DFT results

An ordered monolayer of the alkyne C6H10 (R-C≡CH → RCC* + ½ H2, R = butyl) on clean Ta(110) single-crystal surface (coverage 3.72 molecules nm⁻², 2 per surface cell) was studied in optB88-vdW on rev-vdW-DF2 geometries (remark: not checked against measurements), where its reaction energy per molecule (from the uncoated surface and the gas, negative if favourable) equals -4.15 eV.
Within r2SCAN+rVV10 on rev-vdW-DF2 geometries, an ordered monolayer of the phosphonic acid C6H7O3P (R-PO(OH)2 → RPO3H* + ½ H2, R = phenyl) on bare Rh(111) (4.02 molecules per nm², 2 per cell) (remark: not checked against measurements) is found to have a reaction energy per molecule (from the uncoated surface and the gas, negative if favourable) of -2.15 eV and a work function of the uncoated surface of 5.24 eV.